Simulation summary

## hydroxylated α-Al2O3(0001), with 15.3 bridging OH per nm², gain peak (mostly the O-H stretch of hydrogen-bonded OH bonded to two Al and Hf; the lower in wavenumber of 2 such) in the infrared difference spectrum (after less before, reacting groups only, field normal to the surface, 20 cm-1 line width) of the step O-H* + HfBr4 → O-HfBr3* + HBr, 1.4 nm² cell
r2SCAN+rVV10 results
remark: not checked against measurements; the product may have lower forms
infrared intensity gained (per cell, as that of one line of the same height): 4.8 km/mol

## hydroxylated α-cristobalite SiO2(101) (single silanols, 4.9 OH/nm²), gain peak (mostly the C-H stretch of CH bonded to two C and Hf) in the infrared difference spectrum (after less before, reacting groups only, field normal to the surface, 20 cm-1 line width) of the step O-H* + Hf(MeCp)2Me(OMe) → O-Hf(MeCp)2Me* + MeOH, in-plane cell area of 1.6 nm²
r2SCAN+rVV10 results
remark: not checked against measurements; the product may have lower forms
infrared intensity gained (per cell, as that of one line of the same height): 4.1 km/mol

## β-Si3N4(0001) with NH2 and NH coverages of 6.0 and 6.0 nm⁻², gain peak (mostly the N-H stretch of hydrogen-bonded NH bonded to two B and Si) in the infrared difference spectrum (after less before, reacting groups only, field normal to the surface, 20 cm-1 line width) of the step N-H* + B2H6 → N-B2H5* + H2, in-plane cell area of 1.5 nm²
r2SCAN+rVV10 results
remark: not checked against measurements; the product may have lower forms
infrared intensity gained (per cell, as that of one line of the same height): 75 km/mol

## Ru(0001), with a quarter layer of O in hcp hollows (2×2), gain peak (mostly the antisymmetric deformation of CH3 bonded to N; the higher in wavenumber of 2 such) in the infrared difference spectrum (after less before, reacting groups only, field normal to the surface, 20 cm-1 line width) of the step Ti(NMe2)4 → Ti(NMe2)3* + NMe2*, 1.0 nm² cell
r2SCAN+rVV10 results
remark: not checked against measurements; the product may have lower forms
infrared intensity gained (per cell, as that of one line of the same height): 2.9 km/mol

## hydrogen-terminated Si0.5Ge0.5(100) (2×1 reconstruction, one hydrogen atom at each end of every dimer), gain peak (mostly the symmetric C-H stretch of CH3 bonded to Si) in the infrared difference spectrum (after less before, reacting groups only, field normal to the surface, 20 cm-1 line width) of the step Si-H* + SiMe3(NMe2) → Si-SiMe3* + HNMe2, in-plane cell area of 1.2 nm²
r2SCAN+rVV10 results
remark: not checked against measurements; one random arrangement of the alloy; the product may have lower forms
infrared intensity gained (per cell, as that of one line of the same height): 6.3 km/mol

## bare Mo(110), gain peak (mostly the umbrella of CH3 bonded to C) in the infrared difference spectrum (after less before, reacting groups only, field normal to the surface, 20 cm-1 line width) of the step SiH3(NiPr2) → SiH3* + NiPr2*, 1.1 nm² cell
r2SCAN+rVV10 results
remark: not checked against measurements; the product may have lower forms
infrared intensity gained (per cell, as that of one line of the same height): 4.1 km/mol